Compound  Symmetry  System  Theory  Remark  Electron band mass [m0]  observed
monoclinic In4GaAlP6  Cm  -  rVV10  -  0.09  -
monoclinic ordered Sc0.6In0.4N  C2/m  -  LDA  -  0.50  -
tetragonal SrBaZr2O6  P4/mmm  -  PBEsol  -  0.49  -
rhombohedral ordered In0.5Ga0.5Se  R3m  -  PBE+D3(BJ)  -  0.08  -
monoclinic Cd3Ga2SiO8  Cm  -  PBE  -  0.16  -
GaPO4  Pnma  on the lattice of InPO4  r²SCAN  -  0.41  -
orthorhombic Ba3B2N4  P2_12_12_1  ε_biax = +2.4% in the (001) plane  r²SCAN+D3(BJ)  -  1.70  -
trigonal SnZrS4  P-3m1  -  AM05  -  0.48  -
21R-SiC  R3m  ε_biax = -0.8% in the (10-10) plane  PBEsol  -  0.44  unstrained SiC (α, P63mc): electron mass = 0.6 m_e (averaged effective mass)
tetragonal Mg4CBr4  I4/mmm  under 6 GPa  PBE  -  0.15  -
tetragonal KLaZr2O6  I-42m  ε_biax = -2.4% in the (001) plane  PBEsol  -  1.10  -
orthorhombic ordered Si0.5Ge0.5  Imm2  +0.8% [100] uniaxial strain  PW91  -  0.27  -
trigonal ordered In0.25Ga0.75Se  P3m1  -  revPBE+D3(BJ)  -  0.09  -
SnWO5  Pm  -  PBE  -  0.57  -
tetragonal PbZrO2Se  P4mm  -  LDA  -  0.61  -
orthorhombic Sr3Zr2TiO9  Cmmm  [010], [100] shear strain component = +2.25%  PBEsol  -  0.65  -
orthorhombic AlB3N4  Imm2  under 4.5 GPa  rev-vdW-DF2  -  0.48  -
B3 AgBr  -  ε_biax = +1% in the (001) plane  GFN1-xTB (tight binding)  -  0.67  unstrained AgBr (Fm-3m): electron mass = 0.29 m_e (polaron)
In3Ga2P5  R3m  -3% biaxial strain in the (0001) plane  PBEsol  -  0.08  -
hexagonal SiO2  P6_322  +1.5% equibiaxial strain in (11-20), other strain components zero  PBE  -  0.56  SiO2 (amorphous): electron mass = 0.5 m_e (film, tunnelling effective mass, thermally grown thin oxide, Fowler-Nordheim tunnelling)
Li2SnF6  P-31m  -  PBEsol  -  0.79  -
orthorhombic Na4SeSO8  F222  -3.6% [100] uniaxial strain  PBEsol  -  0.66  -
monoclinic SbGa4PAs4  Cm  -  rSCAN  doubtful  0.26  -
zinc-blende CdTe  -  -1.2% [110] uniaxial strain  revPBE  -  0.07  unstrained CdTe (zincblende, F-43m): electron mass = 0.1 m_e (300 K)
rhombohedral YSc2In2N5  R-3m  +1% [1-100] uniaxial strain  PBEsol  doubtful  0.56  -
GeSi7C8  R3m  -  PBE  -  0.45  -
trigonal WMo2S6  P3m1  -1% [11-20] uniaxial strain  GFN1-xTB (tight binding)  doubtful: it relaxed to a cell whose proportions differ from the given one's by over 8%  0.86  -
tetragonal Sr2ZrSnO6  I4/m  -  LDA  -  0.52  -
monoclinic InAlGa2Se6  Cm  -  PBEsol  -  0.16  -
monoclinic LiNbO3  C2/m  +0.5% [010] uniaxial strain  r²SCAN+rVV10  doubtful  1.34  -
PtTe2  -  sheet, +1.5% uniaxial strain along a shortest lattice vector  PBE+SOC  doubtful  0.21  -
monoclinic W2Mo2S7Se  Pm  -  rev-vdW-DF2  -  0.62  -